Calculated properties

At the PBEsol level, SnGeTi2O8 in P3 shows a volume of 23.0 Å³ per atom.
At the PBEsol level, a neutral boron-on-arsenic antisite (BAs) (site 1 of 4) in orthorhombic As6BGa5 in Pmm2, No. 25 (24-atom host supercell, chemical potentials taken from the elemental phases) (remark: doubtful) shows a formation energy of 2.37 eV.
According to r²SCAN, a sheet of MoSeTe in P63mc (2 layers) has an electron effective mass of 0.58 electron masses.
At the PBEsol level, the trigonal CGeSi(11-20) surface in P3m1, No. 156 (8.3 Å thin film) shows a mean distance to the nearest neighbour of 1.967 Å, a distance between the film's outermost nuclei of 8.275 Å and a shortest distance between two atoms of 1.805 Å.
At the PBE+D3 level, orthorhombic Au2Ca3HgSr3Zn in Amm2, No. 38 shows a calculated band gap of 0.00 eV.
According to r²SCAN, the (001) surface of YTaO4 in P21 (16.1 Å film) has an electron affinity of 0.72 eV.
According to PBEsol, a (11-20)-oriented slab of ordered InP0.5As0.5 (thickness ≈ 10 Å, indexed as {110} in the underlying cubic cell, Sb substituted for the outermost In) has a work function of 4.71 eV.
At the r²SCAN level, the CsCl-type AgCd(110) surface (9.4 Å thin film) shows a density of states within about 0.2 eV of the Fermi level of 0.311 states/eV per atom.
According to PBE, trigonal AlGa2N4Sc in P3m1, No. 156 has a calculated widest gap near the Fermi level of 2.357 eV and a calculated gap between filled and empty levels of 2.357 eV.
According to PBE, the chalcopyrite-type P2SiZn(110) surface (7.6 Å thin film) (remark: doubtful: it includes the strain energy of another functional's geometry) has a surface energy of 0.81 J/m².
According to GLLB-SC, trigonal Be2CCaS in P3m1, No. 156 has an electron effective mass of 0.58 electron masses.
According to MACE-MPA-0 (machine-learned potential), a silver-on-nickel substitution (AgNi) in tetragonal Ni2Si2Y in I4/mmm, No. 139 (1 out of 10) has a substitution energy of 1.44 eV.